Calculated properties

According to r²SCAN, an O vacancy near the interface of SiO2 on GaN(1-100) (0.7 Å into the amorphous SiO2 from interface 1, at a site bonded to 1 Ga + 1 Si) (remark: one site in one model; the same calculation in HSE06 missed its lab check) has a Fermi level position above the GaN VBM where the stable charge state changes between +1 and 0 of 0.67 eV.
At the r2SCAN+rVV10 level, the reaction H(g) + F* → HF(g) (abstraction by a radical) at a surface C atom on otherwise H-passivated C(111) diamond surface (H bonded to a neighbouring C, A = 0.88 nm² per cell) shows a difference in zero-point energy between the transition state and the adsorbed state of -0.01 eV, a zero-point energy correction to the transition-state energy relative to the separated reactants of 0.01 eV, a change in the pre-reaction adsorption energy on including ZPE of 0.01 eV and a ZPE contribution to the overall reaction energy, with reactants and products both at infinite separation of 0.15 eV.